| Compound | Symmetry | Theory | Result |
|---|---|---|---|
| NaLi3Zn4F12 | Im-3 | r2SCAN meta-GGA | number of electrons in occupied 3d states per Zn atom 10; barycentre of the filled part of the Zn 3d band referenced to the valence band edge Ev -3.07 eV; number of electrons in occupied 2p states per F atom 5.8; barycentre of the filled part of the F 2p band referenced to the valence band edge Ev -2.88 eV |
| orthorhombic bismuth titanate | Aea2, no. 41 | r2SCAN meta-GGA | number of electrons in occupied 2p states per O atom 4.9; barycentre of the filled part of the O 2p band referenced to the valence band edge Ev -2.50 eV |
| BaRh4Sn6 | I-42m, no. 121 | r2SCAN meta-GGA | number of electrons in occupied 5p states per Sn atom 2.6; centre of gravity of the occupied Sn 5p states with respect to the Fermi energy -3.27 eV |
| Ga4MnO8 | C2/m, no. 12 | r²SCAN+U | number of electrons in occupied 3d states per Mn atom 4.7; barycentre of the filled part of the Mn 3d band referenced to the valence band edge Ev -3.78 eV; number of electrons in occupied 4s states per Ga atom 0.5; barycentre of the filled part of the Ga 4s band referenced to the valence band edge Ev -5.85 eV; number of electrons in occupied 4p states per Ga atom 0.7; barycentre of the filled part of the Ga 4p band referenced to the valence band edge Ev -3.66 eV |
| RhRu5 | Amm2, no. 38 | r2SCAN meta-GGA | number of electrons in occupied 4d states per Ru atom 7.1; centre of gravity of the occupied Ru 4d states with respect to the Fermi energy -3.30 eV; number of electrons in occupied 4d states per Rh atom 8.1; centre of gravity of the occupied Rh 4d states with respect to the Fermi energy -3.48 eV |
| CuMo2O8Zn | P1, no. 1 | r²SCAN+U | number of electrons in occupied 2p states per O atom 4.9; barycentre of the filled part of the O 2p band referenced to the valence band edge Ev -2.57 eV |
| Cu7LaNi5 | Imm2, no. 44 | r2SCAN meta-GGA | number of electrons in occupied 5d states per La atom 2.5; centre of gravity of the occupied La 5d states with respect to the Fermi energy -3.18 eV; number of electrons in occupied 4f states per La atom 0.2; centre of gravity of the occupied La 4f states with respect to the Fermi energy -2.18 eV; number of electrons in occupied 3d states per Ni atom 8.9; centre of gravity of the occupied Ni 3d states with respect to the Fermi energy -1.70 eV |
| C22H22CoN8O6S2 | P-1, no. 2 | r²SCAN+rVV10 | number of electrons in occupied 2p states per N atom 3.6; barycentre of the filled part of the N 2p band referenced to the valence band edge Ev -6.15 eV; number of electrons in occupied 1s states per H atom 0.6; barycentre of the filled part of the H 1s band referenced to the valence band edge Ev -7.71 eV; number of electrons in occupied 3p states per S atom 1.3; barycentre of the filled part of the S 3p band referenced to the valence band edge Ev -7.79 eV |